{"compound": "pseudomorphic AlAs on GaAs(001)", "system": "model's 40 As atoms bonded to four Al in the AlAs in a stack", "method": "PBEsol on HSE06 geometries", "remark": "atoms' shifts narrowly missed their lab check; one small model of the interface; includes this model's interface dipole", "mean initial-state ΔBE(As 3d) relative to the GaAs interior average [eV]": -0.34, "minimum As 3d binding-energy shift in the initial-state approximation, referenced to the mean line inside the GaAs [eV]": -0.35, "top of the range of initial-state As 3d core-level shifts referenced to the average line inside the GaAs [eV]": -0.33}
{"compound": "HfO2/In-terminated InAs(001)", "system": "model's 40 As atoms bonded to four In in the InAs in a stack", "method": "PBEsol on HSE06 geometries", "remark": "atoms' shifts narrowly missed their lab check; one small model of the interface", "mean initial-state ΔBE(As 3d) relative to the InAs interior average [eV]": -0.02, "minimum As 3d binding-energy shift in the initial-state approximation, referenced to the mean line inside the InAs [eV]": -0.34, "top of the range of initial-state As 3d core-level shifts referenced to the average line inside the InAs [eV]": 0.16}